Calculated properties

[vdW-DF2] HCl on p(2×2)-O/Pt(111), 0.25 ML O in fcc hollows, coverage 0.94 per nm², reacted: split into Cl (on Pt) and H (on O), 1 Cl-H bond opened (remark: not checked against measurements; other products may be lower): reactive adsorption energy E_ads vs. gas-phase adsorbate (more negative = stronger binding) = -0.63 eV
[a collision-limit estimate on CCSD(T)//PBE0-D3(BJ) with Lindemann falloff] gas-phase reaction HMe-amd → CH3NHC(CH3)N + CH3, HMe-amd: N,N'-dimethylacetamidine (remark: not checked against measurements): log10(k_max / s⁻¹) at 300 °C in 100 Pa N2, with k_max an upper bound on the rate constant = -9.9
[PBE0-D3(BJ)//ωB97X-D3(BJ)] gas-phase dissociative ionization e⁻ + Hf(SiMe3)Cl3 → HfCl3 + SiMe3⁺ + 2 e⁻ (remark: not checked against measurements): thermochemical threshold Eth(0 K) = 8.89 eV
[r2SCAN+rVV10] antimony cluster (n = 5) on a bare alpha-phase Al2O3(0001) substrate, putative global minimum, unreacted with the surface (remark: this method missed its lab check; the flat form isn't level): energy released per atom when isolated adatoms aggregate into the cluster (positive if exothermic) = 1.38 eV, E_detach (one atom to an isolated adatom) = 1.19 eV, Eb = (E_slab + n E_atom − E_cluster/slab)/n = 2.48 eV, energy required to break up into separate 3- and 2-atom clusters on the surface = 1.00 eV
[HSE06] interstitial O near the interfaces of the HfO2/SiO2/Si(001) structure, 1.1 Å into the amorphous SiO2 from interface 1, the upper (001) face of Si against SiO2, bonded to 2 Si at charge 0, bonded to 2 Si at charge -2, Fermi level at the VBM of Si, against O2 molecules (remark: one site in one model; the defect moves or rebonds away from this site; not converged with the cell's size; not checked against measurements): formation energy (q = 0) = -3.76 eV
[CCSD(T)//ωB97X-D3(BJ)] the gas-phase ion-pair formation e⁻ + RuMeCl2 → RuCl2⁻ + CH3⁺ + e⁻ (remark: not checked against measurements): thermochemical threshold Eth(0 K) = 9.07 eV
[optB88-vdW//rev-vdW-DF2] reaction (Cp)* → cyclo[CCHCHCHCH]* + H* on N-terminated ε-TaN(10-11) (remark: the same calculation in rev-vdW-DF2 missed its lab check): reaction barrier measured from the adsorbed reactant = 0.78 eV
[harmonic transition-state theory on RPBE//rev-vdW-DF2] fragmentation SiCl3N(CH3)2(a) → N(CH3)2(a) + SiCl3(a) on (210)-oriented TiSi with silicon termination (axis convention b < c < a) (remark: only an estimate, as no saddle converged; the reactant is unbound in this method, so this means little): log10 kf(200 °C) in s⁻¹ = -1.0, log10 kf(300 °C) in s⁻¹ = 1.2, log10 kf(400 °C) in s⁻¹ = 2.8
[r2SCAN molecular dynamics] rearranged a-Si3N4 slab with NH2 and NH species, one impact of a neutral 35 eV Ar atom, incident along the normal, aimed at a point 0.1 Å from the middle of the widest gap between the top atoms, on a line that passes 1.87 Å from H 2.1 Å below the top and 0.54 Å from N 3.1 Å below the top, slab at 0 K, depths below the host's highest atom, negative above it (remark: the slab is thin for this impact; one trajectory, not a mean; a learned potential made the glass): instantaneous penetration depth of the projectile at 42.4 fs = 3.13 Å, instantaneous penetration depth of the projectile at 96.5 fs = 4.20 Å, instantaneous penetration depth of the projectile at 208.5 fs = 3.14 Å, instantaneous penetration depth of the projectile at 254.4 fs = 2.14 Å, instantaneous penetration depth of the projectile at 313.1 fs = 0.46 Å
[r2SCAN-D4//ωB97X-D3(BJ)] gas-phase dissociative ionization e⁻ + Hf(NMe2)3(NEtMe) → Hf(NMe2)3⁺ + NEtMe + 2 e⁻ (remark: not checked against measurements): thermochemical threshold Eth(0 K) = 9.09 eV
[HSE06 ΔSCF on r2SCAN+rVV10 geometries] Si(100)-(2×1) with two F atoms per dimer, one at each end, C atom (in C2H6Ga; bonded to 3 H and Ga; one of 2 alike) of reacted GaMe3 (split into C2H6Ga (on Si) and CH3 (on Si)), adsorbed at a surface density of 0.85 × 10¹⁴ per cm² (remark: its lab check passed, but had no case like this; other products may be lower): C 1s binding energy (referenced to the vacuum level of the adsorbate-free surface, calibrated to one measured line) = 289.35 eV
[r2SCAN+rVV10] La–Y co-doped polar o-phase Hf0.5Zr0.5O2 (Pca2_1) with La on 3.12% and Y on 3.12% of cation sites, compensated by vacancies on 1.56% of O sites, no applied stress, one quasirandom Hf15Zr15LaYO63 supercell, single-domain homogeneous reversal, Pbcm-mediated, O crossing from one side of the cation planes to the other: average anion displacement relative to the cations = 0.697 Å, effective charge of an anion over its travel = -2.03 e
[r²SCAN] monoclinic (P21/c) ZrO2 with Al on 6.25% of the cation sites, Ga on 6.25% of the cation sites and compensating vacancies on 3.12% of the O sites, stress-free, one quasi-random Zr28Al2Ga2O62 cell (remark: not checked against measurements; the polar phase is strongly distorted): energy relative to the polar orthorhombic Pca2_1 phase = -41.4 meV per formula unit
[PBEsol] 5-atom Ti nucleus on Ti(0001) (homoepitaxy), without surface reaction (remark: the same calculation in r2SCAN+rVV10 missed its lab check; the program warned about an electronic state; the slab's magnetism may be an artefact; its magnetic state differs between methods): energy of the heaped or upright form less the flat-lying form = 1.63 eV
[HSE06 on r2SCAN geometries] amorphous Ga-Zn mixed oxide with a molar Ga-to-Zn ratio of 1:5, O atom (bonded to 4 Zn; 3.57 Å from the defect) (the lower in coupling of 2 such) at an O vacancy (charge 0; the missing O was bonded to 4 Zn; nearest metals Zn at 1.5 Å, Zn at 1.7 Å, Zn at 2.0 Å, Zn at 2.1 Å and Zn at 2.8 Å) (remark: such values missed their lab check; a learned potential made the glass): nuclear quadrupole coupling constant C_Q of ¹⁷O = -1.39 MHz
[RPBE//rev-vdW-DF2] *Al(CH3CH(CH2)CH3)2Br → *Al(CH3CH(CH2)CH3)2 + *Br on γ-TiAl(110) (Al-terminated) (remark: this method puts whole depositions too far uphill): ΔE_rxn (species adsorbed separately) = -0.01 eV